Simulation summary

- Y$_{2}$Ir$_{6}$Al$_{3}$B in P$\bar{6}$m2: r²SCAN ρ 12.24 g/cc, nearest-neighbor distance averaged over all atoms 2.482 Å, a-axis lattice constant 5.562 Å, c 7.204 Å, average distance from B to its 6 nearest neighbors 2.283 Å, average distance from Al to its 6 nearest neighbors 2.458 Å